Task: estimate the transition-state theory on HSE06-D3(BJ)//r²SCAN+rVV10 result for the reaction O-H* + HfCl4 → O-HfCl3* + HCl at a full inhibitor layer of aniline (bound by aniline + NH2* → C6H6N* + NH3; 3.8 per nm²), less one molecule per cell, on aminated m-HfO2(001) (3.8 μ-NH2 and 3.8 μ-OH per nm²) (10 Pa gas pressure, 1.06 nm² cell) (remark: not checked against measurements; from a constrained structure, not a true saddle; the products lie above the transition state; the slab has a lower form; with estimated vibrations).
Answer: E_a(from adsorbed state, 250 °C) in the Arrhenius rate law 1.15 eV, log k (base 10, k in s⁻¹) for the surface reaction from the adsorbed state at 250 °C 2.5 and log10 of the reaction probability per surface collision at 250 °C 0.0

Q: What does transition-state theory on r²SCAN+rVV10 give for the reaction Hf(NMe2)4 → C8H23HfN4* + H* (by C-H scission; Hf(NMe2)4 = tetrakis(dimethylamido)hafnium) at a full inhibitor layer of phenol (bound by phenol → C6H5O* + ½ H2; 2.5 per nm²), less one molecule per cell, on bare Ru(0001) (1.57 nm² cell, gas at 10 Pa) (remark: not checked against measurements; an unconfirmed saddle; with estimated vibrations)?
A: The E_a(from adsorbed state, 250 °C) in the Arrhenius rate law is 0.39 eV, the log10 of the prefactor of the reaction from the adsorbed state in s⁻¹ at 250 °C is 8.6, the log k (base 10, k in s⁻¹) for the surface reaction from the adsorbed state at 250 °C is 4.9, the common logarithm of the rate coefficient for the reverse process (per second) at 250 °C is 4.0 and the log10 of the reaction probability per surface collision at 250 °C is -4.3.

Task: estimate the transition-state theory on rev-vdW-DF2//r²SCAN+rVV10 result for the reaction Mo(CO)6 → Mo(CO)5* + CO* at a full inhibitor layer of CF3COOH (bound by CF3COOH → C2O2F3* + ½ H2; 5.6 per nm²), less one molecule per cell, on TiN (100), bare (10 Pa gas pressure, 1.78 nm² cell) (remark: not checked against measurements; from a constrained structure, not a true saddle; with estimated vibrations).
Answer: E_a(from adsorbed state, 250 °C) in the Arrhenius rate law 1.24 eV, log k (base 10, k in s⁻¹) for the surface reaction from the adsorbed state at 250 °C -1.3 and log10(r_fwd / s⁻¹) per site at 250 °C, reverse reaction neglected -9.8

Q: What does transition-state theory on rev-vdW-DF2//r²SCAN+rVV10 give for the reaction [C2H2N3]* + Ru(tmm)(CO)3 → [C2H2N3]Ru(tmm)(CO)2* + CO (Ru(tmm)(CO)3 = tricarbonyl(trimethylenemethane)ruthenium) at a full inhibitor layer of 1,2,4-triazole (bound by triazole → C2H2N3* + ½ H2; 5.4 per nm²) on bare Cu(111) slab (10 Pa gas pressure, 1.48 nm² cell) (remark: not checked against measurements; an unconfirmed saddle; with estimated vibrations)?
A: The E_a(from adsorbed state, 250 °C) in the Arrhenius rate law is 1.24 eV, the log k (base 10, k in s⁻¹) for the surface reaction from the adsorbed state at 250 °C is 0.7, the common logarithm of the rate coefficient for the reverse process (per second) at 250 °C is 6.4 and the log10 of the reaction probability per surface collision at 250 °C is -14.0.

Q: What does transition-state theory on HSE06-D3(BJ)//r²SCAN+rVV10 give for the reaction C4H11O3Si* + H2O → Si(nBu)(OH)3 + OH* at a full inhibitor layer of butyltrihydroxysilane (bound by Si(nBu)(OH)3 + NH2* → SiC4H11O3* + NH3; 3.4 per nm²) on amorphous Si3N4, surface groups: 4.3 NH2/nm² + 4.3 NH/nm² (10 Pa gas pressure, 1.16 nm² cell) (remark: r2SCAN+rVV10 missed its lab check on layers' densities and losses; its edge-sharing tetrahedra may be unusually reactive; one patch of a glass that a learned potential made; the slab has a lower form)?
A: The E_a(from adsorbed state, 250 °C) in the Arrhenius rate law is 1.84 eV, the log k (base 10, k in s⁻¹) for the surface reaction from the adsorbed state at 250 °C is -5.9, the common logarithm of the rate coefficient for the reverse process (per second) at 250 °C is 0.1, the Arrhenius activation energy for product desorption into the gas phase at 250 °C is 1.13 eV, the log10[k_des(product) (s⁻¹)] at 250 °C is 9.1 and the log10 of the reaction probability per surface collision at 250 °C is -18.8.

Q: What does transition-state theory on optB88-vdW//r²SCAN+rVV10 give for the reaction O-H* + Si(nBu)(OH)3 → O-Si(nBu)(OH)2* + H2O (Si(nBu)(OH)3 = butyltrihydroxysilane) on amorphous SiO2 with 4.1 OH per nm² (1.45 nm² cell, gas at 10 Pa) (remark: r2SCAN+rVV10 missed its lab check on sticking probabilities; one patch of a glass that a learned potential made; the slab has a lower form; with estimated vibrations)?
A: The E_a(from adsorbed state, 250 °C) in the Arrhenius rate law is 1.25 eV, the common logarithm of the rate coefficient for the reverse process (per second) at 250 °C is -2.4 and the log10 of the reaction probability per surface collision at 250 °C is -5.8.

Task: estimate the transition-state theory on optB88-vdW//r²SCAN+rVV10 result for the reaction Cl* + Hf(NEtMe)4 → NEtMe* + HfCl(NEtMe)3 (Hf(NEtMe)4 = tetrakis(ethylmethylamido)hafnium) on Cl-terminated Si(100)-(2×1), one Cl per surface dimer atom (10 Pa gas pressure, 1.18 nm² cell) (remark: r2SCAN+rVV10 missed its lab check on sticking probabilities; a lower path may exist; an electron probably moves on adsorption; crowded by its periodic images).
Answer: E_a(from adsorbed state, 250 °C) in the Arrhenius rate law 1.32 eV and log k (base 10, k in s⁻¹) for the surface reaction from the adsorbed state at 250 °C -2.3

Task: estimate the transition-state theory on rev-vdW-DF2//r²SCAN+rVV10 result for the reaction CoCp2 → C10H9Co* + H* (by C-H scission; CoCp2 = bis(cyclopentadienyl)cobalt) on bare Mo(110) slab (10 Pa gas pressure, 1.12 nm² cell) (remark: this method missed its lab check on sticking probabilities; crowded by its periodic images; the adsorbed molecule has a nearly broken bond).
Answer: E_a(from adsorbed state, 250 °C) in the Arrhenius rate law 0.41 eV and log k (base 10, k in s⁻¹) for the surface reaction from the adsorbed state at 250 °C 9.2

Q: What does transition-state theory on r²SCAN+rVV10 give for the reaction [C3H2N2]H* + Hf(NMe2)4 → [C3H2N2]Hf(NMe2)3* + HNMe2 (Hf(NMe2)4 = tetrakis(dimethylamido)hafnium) at a full inhibitor layer of imidazole (bound by imidazole → C3H3N2* + ½ H2; 6.1 per nm²) on bare W(110) slab (10 Pa gas pressure, 1.48 nm² cell) (remark: not checked against measurements; with estimated vibrations)?
A: The E_a(from adsorbed state, 250 °C) in the Arrhenius rate law is 1.20 eV, the log10 of the prefactor of the reaction from the adsorbed state in s⁻¹ at 250 °C is 8.5, the log k (base 10, k in s⁻¹) for the surface reaction from the adsorbed state at 250 °C is -3.1, the common logarithm of the rate coefficient for the reverse process (per second) at 250 °C is 12.2 and the log10 of the reaction probability per surface collision at 250 °C is -16.1.

Task: estimate the transition-state theory on r²SCAN+rVV10 result for the reaction Mo(NMe2)3* + H2 → MoH(NMe2)2* + HNMe2 (with further changes of bonds) on hydroxylated monoclinic ZrO2(-111), with 4.5 bridging OH per nm², carrying the product of O-H* + Mo(NMe2)4 → O-Mo(NMe2)3* + HNMe2 (10 Pa gas pressure, 1.33 nm² cell) (remark: not checked against measurements; a barrierless path may exist; a bond of the adsorbed molecule is much longer than in the gas; includes a rearrangement of the surface; the precursor's own reaction is doubtful).
Answer: E_a(from adsorbed state, 250 °C) in the Arrhenius rate law 0.93 eV, log10 of the prefactor of the reaction from the adsorbed state in s⁻¹ at 250 °C 13.1 and log k (base 10, k in s⁻¹) for the surface reaction from the adsorbed state at 250 °C 4.2

Q: What does transition-state theory on HSE06-D3(BJ)//r²SCAN+rVV10 give for the reaction [C8H18O3P]H* + MoCl5 → [C8H18O3P]MoCl4* + HCl at a full inhibitor layer of octylphosphonic acid (bound by OctPO3H2 → OctPO3H2*; 4.5 per nm²) on amorphous Al2O3 with 7.2×10¹⁴ OH/cm² (10 Pa gas pressure, 1.11 nm² cell) (remark: not checked against measurements; from a constrained structure, not a true saddle; one patch of a glass that a learned potential made; the reference layer relaxed to a lower form; the slab has a lower form; with estimated vibrations)?
A: The E_a(from adsorbed state, 400 °C) in the Arrhenius rate law is 2.71 eV, the log k (base 10, k in s⁻¹) for the surface reaction from the adsorbed state at 400 °C is -10.0 and the log10 of the reaction probability per surface collision at 400 °C is -23.8.

Task: estimate the transition-state theory on optB88-vdW//r²SCAN+rVV10 result for the reaction O-[C3H9Si]* + MoCl5 → O-MoCl4* + [C3H9Si]Cl at a full inhibitor layer of (dimethylamino)trimethylsilane (bound by SiMe3(NMe2) + H* → SiC3H9* + C2H7N; 3.3 per nm²) on Si0.5Ge0.5(100) with Si-OH and Ge-H on every dimer, zigzagging between the two sides of the row (10 Pa gas pressure, 1.22 nm² cell) (remark: not checked against measurements; a higher saddle may lie on the way; an electron may have moved between the precursor and the surface; from a constrained structure, not a true saddle; one random arrangement of the alloy; with estimated vibrations).
Answer: E_a(from adsorbed state, 400 °C) in the Arrhenius rate law 3.88 eV, log k (base 10, k in s⁻¹) for the surface reaction from the adsorbed state at 400 °C -16.2 and log10 of the reaction probability per surface collision at 400 °C -27.1

Q: What does transition-state theory on HSE06-D3(BJ)//r²SCAN+rVV10 give for the reaction O-H* + MoCl5 → O-MoCl4* + HCl at a full inhibitor layer of ethanol (bound by EtOH + OH* → C2H5O* + H2O; 4.7 per nm²), less one molecule per cell, on amorphous Ta2O5 with 4.7×10¹⁴ OH/cm² (10 Pa gas pressure, 1.27 nm² cell) (remark: not checked against measurements; a surface atom is drawn up, over an unknown barrier; from a constrained structure, not a true saddle; one patch of a glass that a learned potential made; the inhibitors move aside, over an unknown barrier; the slab has a lower form; the top may be a constrained point on the way into the layer; with estimated vibrations)?
A: The E_a(from adsorbed state, 400 °C) in the Arrhenius rate law is 1.00 eV, the common logarithm of the rate coefficient for the reverse process (per second) at 400 °C is 3.8 and the log10 of the reaction probability per surface collision at 400 °C is -1.6.

Q: What does transition-state theory on optB88-vdW//r²SCAN+rVV10 give for the reaction HfCl4 → HfCl3* + Cl* at a full inhibitor layer of butanethiol (bound by BuSH → C4H9S* + ½ H2; 6.5 per nm²), less one molecule per cell, on bare NiAl(110) (0.92 nm² cell, gas at 10 Pa) (remark: not checked against measurements; the reference layer relaxed to a lower form; with estimated vibrations)?
A: The E_a(from adsorbed state, 250 °C) in the Arrhenius rate law is 1.70 eV, the log k (base 10, k in s⁻¹) for the surface reaction from the adsorbed state at 250 °C is -3.9, the common logarithm of the rate coefficient for the reverse process (per second) at 250 °C is 0.4 and the log10(r_fwd / s⁻¹) per site at 250 °C, reverse reaction neglected is -12.1.

Task: estimate the transition-state theory on rev-vdW-DF2//r²SCAN+rVV10 result for the reaction Mo(CO)2(NO)* + H2 → MoH(CO)2(NO)* + H* (with that H on an atom that held the fragment) on amorphous TiO2 with 4.1 OH per nm², carrying the product of O-H* + Mo(MeCp)(CO)2(NO) → O-Mo(CO)2(NO)* + MeCpH (10 Pa gas pressure, 1.46 nm² cell) (remark: not checked against measurements; one patch of a glass that a learned potential made; with estimated vibrations).
Answer: E_a(from adsorbed state, 250 °C) in the Arrhenius rate law 0.88 eV, log k (base 10, k in s⁻¹) for the surface reaction from the adsorbed state at 250 °C 5.6, common logarithm of the rate coefficient for the reverse process (per second) at 250 °C 5.7 and log10(r_fwd / s⁻¹) per site at 250 °C, reverse reaction neglected -4.1

Q: What does transition-state theory on rev-vdW-DF2//r²SCAN+rVV10 give for the reaction O-H* + Ru(EtCp)2 → O-Ru(EtCp)* + EtCpH (Ru(EtCp)2 = bis(ethylcyclopentadienyl)ruthenium) at a full inhibitor layer of (dimethylamino)trimethylsilane (bound by SiMe3(NMe2) + H* → SiC3H9* + C2H7N; 2.5 per nm²), less one molecule per cell, on amorphous Si2N2O with surface coverages of 1.7 nm⁻² for NH2, 3.4 nm⁻² for OH and 3.4 nm⁻² for NH (10 Pa gas pressure, 1.18 nm² cell) (remark: not checked against measurements; its edge-sharing tetrahedra may be unusually reactive; one patch of a glass that a learned potential made; the slab has a lower form; with estimated vibrations)?
A: The E_a(from adsorbed state, 250 °C) in the Arrhenius rate law is 2.60 eV, the log k (base 10, k in s⁻¹) for the surface reaction from the adsorbed state at 250 °C is -12.2, the common logarithm of the rate coefficient for the reverse process (per second) at 250 °C is 9.7 and the log10 of the reaction probability per surface collision at 250 °C is -25.3.